| crystal | space group | case | method | remark | formation enthalpy [eV] |
|---|---|---|---|---|---|
| B6P5As | Cm | neutral V_{P} center (site 1 of 5), 24-atom cell, from the pure elements | MACE-MPA-0 (machine-learned potential) | doubtful: the cell, or its vacuum, may be too small for this result | 3.84 |
| ZnCd2SSe2 | Pm | neutral V_{Cd} center (site 2 of 4), 48-atom cell, from the pure elements | r²SCAN+D3(BJ)-ATM | doubtful: it includes the strain energy of another functional's geometry | 3.54 |
| Mo2TiSe2Te4 | P3m1 | neutral V_{Mo} center (site 2 of 2), 36-atom cell, from the pure elements | MACE-MPA-0 (machine-learned potential) | doubtful: it includes the strain energy of another functional's geometry | 2.13 |
| AgGaBr2I2 | P1 | neutral He interstitial, 30-atom cell, from the pure elements | LAK | doubtful: it includes the strain energy of another functional's geometry | 0.17 |
| Mg2Sn3ZnO6 | Pm | neutral Mg vacancy (site 2 of 2), 24-atom cell, from the pure elements | PET-OMat-S+D3(BJ) (machine-learned potential) | - | 5.26 |
| Ag4Al5 | C2/m | neutral Ag vacancy (next to 4 Ag and 8 Al), 27-atom cell, Ag-rich | DFT (PBEsol) | - | 0.84 |
| Ta2Nb3VC3 | P3m1 | neutral Nb-on-Ta antisite (site 2 of 2), 36-atom cell, from the pure elements | r²SCAN-L | doubtful: it includes the strain energy of another functional's geometry | 0.16 |
| SnTiHfS6 | Cm | neutral V_{S} center (next to 1 Sn and 2 Ti), 27-atom cell, from the pure elements | rev-vdW-DF2 | doubtful: it includes the strain energy of another functional's geometry | 1.61 |
| Cd2STe | P3m1 | neutral Te_{i} center, 36-atom cell, from the pure elements | DFT (PBEsol) | - | 1.41 |
| Ga2In5P6As | P1 | neutral V_{Ga} center (next to 2 As and 2 P), 28-atom cell, from the pure elements | DFT (PBEsol) | - | 3.60 |
| SnGe4S2Te3 | Cm | neutral V_{Te} center (site 1 of 3), 30-atom cell, from the pure elements | MACE-MPA-0 (machine-learned potential) | - | 1.55 |
| AlIn4P2Sb3 | P1 | neutral H_{i} center, 30-atom cell, from the pure elements | HSE06 hybrid DFT | doubtful: it includes the strain energy of another functional's geometry | 1.34 |
| Ti3SrBa2O9 | Cmm2 | neutral V_{O} center (site 2 of 4), 30-atom cell, from the pure elements | MACE-MPA-0 (machine-learned potential) | - | 4.95 |
| TaNb2MoS8 | Cm | neutral Ta interstitial, 24-atom cell, from the pure elements | vdW-DF2 | doubtful: it includes the strain energy of another functional's geometry | -1.49 |
| SnCsFBr2 | P-1 | neutral V_{Cs} center, 30-atom cell, from the pure elements | r2SCAN meta-GGA | - | 4.44 |
| RuNiBaGe2 | I-4m2 | neutral Ru_{Ni} center, 25-atom cell, from the pure elements | SevenNet-0 (machine-learned potential) | doubtful: it relaxed to a cell whose proportions differ from the given one's by over 8% | 0.08 |
| Hf2TaC2N | P3m1 | neutral Hf vacancy (next to 3 C and 3 N), 54-atom cell, from the pure elements | rMS-RPBEl | doubtful: it includes the strain energy of another functional's geometry | 4.56 |
| ZnHgS2 | Pm | neutral V_{S} center (site 6 of 6), 24-atom cell, from the pure elements | SCAN | doubtful: it includes the strain energy of another functional's geometry | 1.86 |
| ScAg2In | Fm-3m | neutral Ag vacancy, 64-atom cell, from the pure elements | PET-OMAD-S (machine-learned potential) | - | 0.66 |
| ZnMg5 | R32 | neutral Mg_{Zn} center, 48-atom cell, Zn-rich | OFR2 | doubtful: it includes the strain energy of another functional's geometry | -0.09 |
| Cu11CaSi | P-1 | neutral V_{Cu} center (next to 8 Cu and 2 Si), 26-atom cell, from the pure elements | r²SCAN+D4 | - | 1.08 |
| BiPd9Nb2 | P4/mmm | neutral V_{Pd} center (site 1 of 4), 24-atom cell, from the pure elements | r²SCAN-L | doubtful: it includes the strain energy of another functional's geometry | 0.45 |
| Al3Cu2Ir2Ru3 | P-1 | neutral V_{Ir} center, 30-atom cell, from the pure elements | DFT (PBEsol) | - | 1.45 |
| AlIn2ScN4 | P2/m | neutral Sc_{In} center (site 1 of 2), 32-atom cell, from the pure elements | r2SCAN meta-GGA | - | -4.57 |
| CoSrSeO6 | P312 | neutral V_{O} center, 27-atom cell, from the pure elements | r2SCAN meta-GGA | doubtful: the reference from which the result counts may be unsound | 1.17 |
| ReW2NbSe8 | Imm2 | neutral V_{W} center, 24-atom cell, from the pure elements | r²SCAN+rVV10 | doubtful: it includes the strain energy of another functional's geometry | 4.65 |
| AgPt3Y2Ge4 | P-4m2 | neutral Y_{Pt} center (5-fold site), 30-atom cell, from the pure elements | SevenNet-l3i5 (machine-learned potential) | - | 1.92 |
| HfI4 | P-1 | neutral H_{i} center, 30-atom cell, Hf-rich | DFT-LDA | doubtful: it includes the strain energy of another functional's geometry | 1.34 |
| Rh3BaGe2 | Imma | neutral V_{Rh} center (site 1 of 2), 36-atom cell, from the pure elements | PET-MAD-S 1.6 (machine-learned potential) | - | 1.53 |
| Ga2Al | P4/mmm | neutral Al interstitial, 54-atom cell, Ga-rich | GAM | doubtful: it includes the strain energy of another functional's geometry | 0.84 |
| MgLaZn2In | I-4m2 | neutral La-on-In antisite, 25-atom cell, from the pure elements | r2SCAN meta-GGA | - | 1.96 |
| ZnPt9V2 | P4/mmm | neutral v_{Pt} center (site 3 of 4), 48-atom cell, from the pure elements | r²SCAN+D3(BJ)-ATM | doubtful: it includes the strain energy of another functional's geometry | 1.87 |